PBEsol predicts that AlPTe2Se2 (P1) (remark: doubtful) has an ε∞ (isotropic average) of 11.05 and a static refractive index n(0) averaged over directions of 3.325.
EV93 predicts that Na4SO5 (I4) has an ε∞ (isotropic average) of 2.526, a static refractive index n(0) averaged over directions of 1.589 and a birefringence Δn (ne − no) of -0.097.